When SiH3SiH2 adsorbed on Ru(10-15) precovered with 5.9 Si per nm² (1.35 nm² cell) is calculated with r2SCAN+rVV10//rev-vdW-DF2 (remark: the same calculation in rev-vdW-DF2 missed its lab check on clean surfaces; an adsorbate has partly split; an adsorbed state may be short-lived; the clean surface was searched harder than the layer), the weakening of adsorption relative to the clean surface (positive if weaker) is 0.44 eV.
When one Ne atom in amorphous MgSiO3 network (at one cell's bottleneck, in a ring of 1 Mg, 4 Si and 5 O atoms, centred 1.77 Å from the nearest atom of the undisturbed glass, closest contact Ne to O 2.28 Å) is calculated with r2SCAN+rVV10 (remark: not checked against measurements; a learned potential made the glass), the permeation energy barrier ΔE_perm (top of the easiest pathway through the glass, with the free gas as zero) is 1.72 eV, the energy barrier for diffusion along the easiest path through the glass (highest point minus lowest-energy site) is 1.76 eV and the zero-point energy (ZPE) correction to the energy barrier for permeation is 0.04 eV.
We ran DFT (r2SCAN) on the Ga recoil in GaSb [F-43m] (E_PKA = 14.3 eV, single run, coordination 4 Sb, 144-atom box, 0 K, recoil angle ≈3° to [111] and 3° to a PKA-to-neighbor bond vector, impact parameter b = 0.1 Å for Sb 2.6 Å ahead) (remark: not checked against measurements; the pseudopotentials are a few % off in the closest collision) and found that its max. PE over trajectory frames (perfect lattice taken as zero) is 12.61 eV.
When CH3CHC/Ir(100) is calculated with rev-vdW-DF2, the net atoms-in-molecules (AIM) charge of the adsorbate is -0.34 e, the work function change upon adsorption at one adsorbate per 1.19 nm² is -0.50 eV and the highest harmonic wavenumber of the adsorbate is 3012 cm⁻¹.